Computed values

KLiIn₂I₈ (No. 147) by r2SCAN+rVV10 -> centroid of the occupied I 5p PDOS (E_VBM = 0) -1.29 eV
V6O11 (P-1) by r2SCAN+U -> total magnetic moment per atom 0.47 μ_B/atom